- BaCaIrH7 (P3m1), wavelength: 1064: crystal optics for second-harmonic generation (PBE's bands, shifted to HSE06's gap) birefringence Δn at 1064 nm 0.057, min. phase-matched λ_2ω 579 nm
- LiBaSb (P63/mmc): an independent-particle absorption spectrum (r2SCAN+rVV10, shifted to G0W0's gap) birefringence Δn at 1064 nm 0.175, refractive index n (λ = 1064 nm) 2.92, computed absorption onset relative to the band gap 0.22 eV